crystal & space group & theory & zero-frequency birefringence at the independent-particle level & long-wavelength refractive index (IPA) & experiment \\
\hline
cubic antimony(III) oxide & - & r2SCAN with independent particles and HSE06's gap, at long wavelengths & 0.000 & 2.06 & refractive index 2.087 (cubic, at 589 nm, 298 K); Sb2O3 (valentinite, Pccn): size of the birefringence 0.17 (single crystal) \\
KGa$_3$ & #119 & r2SCAN with independent particles and r2SCAN's gap, at long wavelengths & 0.679 & 5.20 & - \\